Q: What does LAK on r2SCAN geometries give for heavily molybdenum-doped SnO<sub>2</sub> (P42/mnm) with 3.12% tin-site substitution (8.6×10²⁰ cm⁻³) (periodic array of neutral dopants, at the undoped r2SCAN lattice, no spin-orbit coupling) (remark: not checked against measurements)?
A: The mean energy of the second-lowest minority-spin Mo d level in the conduction band (above the valence band edge) is 4.67 eV, the bottom of the second-lowest minority-spin Mo d level in the conduction band (above the valence band edge) is 4.60 eV, the top of the second-lowest minority-spin Mo d level in the conduction band (above the valence band edge) is 4.75 eV, the filling of the second-lowest minority-spin Mo d level in the conduction band is 0.0 % and the share on Mo of the second-lowest minority-spin Mo d level in the conduction band is 66 %.

Task: estimate the transition-state theory on optB88-vdW//r2SCAN+rVV10 result for the reaction Hf(NMe2)4 → C8H23HfN4* + H* (by C-H scission; Hf(NMe2)4 = tetrakis(dimethylamido)hafnium) at a full inhibitor layer of pyrrole (bound by pyrrole → C4H4N* + ½ H2; 4.0 per nm²) on bare (111) face of copper (1.48 nm² cell, gas at 10 Pa) (remark: not checked against measurements; the inhibitors move aside, over an unknown barrier; with estimated vibrations).
Answer: Arrhenius activation energy for reaction from the adsorbed state (250 °C) 0.86 eV, base-10 logarithm of the unimolecular rate constant from the adsorbed state in s⁻¹ at 250 °C 1.7, log10 k<sub>r</sub> (reverse reaction, k<sub>r</sub> in s⁻¹) at 250 °C 9.2 and log10 of the reaction probability at 250 °C -8.3

Q: What does rev-vdW-DF2 give for single Fe atom on freestanding pristine monolayer TaS<sub>2</sub> in the 1H phase (at the transition state for passing through)?
A: The out-of-plane distance from the center plane of the sheet is 0.59 Å, the q<sub>Bader</sub>(Fe) is 0.31 e, the Hirshfeld magnetic moment of Fe is 0.93 μ_B, the total spin moment M<sub>tot</sub> is 1.05 μ_B, the nearest-neighbour Fe–S distance is 2.20 Å and the nearest-neighbour Fe–Ta distance is 2.34 Å.

Task: estimate the ωB97M-V/SMD//B3LYP-D4 result for the second transition state in the aqueous cleavage of the B-O bond of B(OH)2-OSi(OH)3 (a cluster model of borosilicate glass) by acid hydrolysis with H3O⁺ (no further explicit waters, etchant at 1 mol/L, associative path; at this point: B-O breaks).
Answer: B-O Wiberg bond order (bond to the leaving group) 0.38, IAO partial charge of the central B 0.97 e and IAO-derived partial atomic charge on the O being displaced -0.78 e

Q: What does r2SCAN+rVV10//rev-vdW-DF2 give for CH<sub>3</sub>Cl adsorbate on Al<sub>3</sub>Ti(110), Al-terminated (remark: the same calculation in rev-vdW-DF2 missed its lab check on binding energies)?
A: The adsorption free energy in the harmonic approximation at 200 °C and 10 Pa is 0.70 eV, the adsorption free energy in the harmonic approximation at 300 °C and 10 Pa is 0.90 eV and the adsorption free energy in the harmonic approximation at 400 °C and 10 Pa is 1.09 eV.

Q: What does ωB97M-V/SMD//B3LYP-D4 with 12 explicit outer waters give for the aqueous equilibrium [Sb(OH)3] + HSO4⁻ + H2O + H⁺ ⇌ [Sb(SO4)(OH)(H2O)3] (ligand, in any protonation state: sulfate) (remark: not checked against measurements, and ωB97M-V/SMD's mean absolute error on binding constants is 1.8 log units)?
A: The log K at 25 °C is 1.0 and the standard Gibbs free energy change for the reaction at 25 °C is -5.5 kJ mol⁻¹.

Q: What does ωB97M-V//ωB97X-D3(BJ) give for the gas-phase dissociation InMe2(CF3)⁻ → InMe(CF3) + CH3⁻ (remark: not checked against measurements)?
A: The dissociation energy D_0 is 3.62 eV.

Task: estimate the r2SCAN + Landauer transport result for the (21-33) twin boundary in hcp Ti (remark: this method missed its lab check; a lower structure may exist; may depend on the cell's size).
Answer: resistance-area product 2.59 fΩ m², mean probability of electron backscattering at the interface 61.7 % and area-normalized Landauer conductance 0.2384 ×10¹⁵ S/m²